MgPd4Sn2 in R-3m, (0001) face, d_slab = 21.7 Å by HSE06 -> N(E) within ~0.2 eV of EF 0.360 states/eV per atom
MgSc4Zr in P4/mmm, (110) face, d_slab = 11.3 Å by r2SCAN -> N(E) within ~0.2 eV of EF 1.577 states/eV per atom